Simulation summary

orthorhombic MgAu₃Sn (Pmmn, orthorhombic) by DFT-r2SCAN → energy of formation -0.28 eV per atom
orthorhombic Ag₂NiFeF₇ (Imma, orthorhombic) by r2SCAN+U → magnetisation 0.24 T [expt.: saturation moment per atom 0.191 μB (weberite type)]